DFT-r2SCAN gives a substitutional aluminum impurity at the zinc site in TeZn (Td configuration in charge state +1) a mean distance from Al to 4 Te neighbours (for the defect's Al, 64-site cell, one k-point) of 2.646 Å and a net spin moment of 0 μB.